Simulation summary

Task: estimate the r2SCAN+U result for VMnLiO₄ (I2₁2₁2₁).
Answer: lesser of the donor's d share of the valence edge and the acceptor's d share of the conduction edge 48 %

Task: estimate the r2SCAN+U result for MnV2O4 (I41/a).
Answer: lesser of the donor's d share of the valence edge and the acceptor's d share of the conduction edge 1 %

Task: estimate the r2SCAN+U result for KMnVO4 (Cmcm).
Answer: lesser of the donor's d share of the valence edge and the acceptor's d share of the conduction edge 47 %

Task: estimate the r2SCAN+U result for MnWO4 (P2/c).
Answer: lesser of the donor's d share of the valence edge and the acceptor's d share of the conduction edge 52 %

Task: estimate the r2SCAN+U result for Nb₂MnSr₃O₉ (P321).
Answer: lesser of the donor's d share of the valence edge and the acceptor's d share of the conduction edge 56 %